At the DFT-r2SCAN level, a (211)-oriented surface of Ca4MgNi3H12 (space group Im-3m) (non-spin-polarized) shows a surface energy of 0.56 J/m².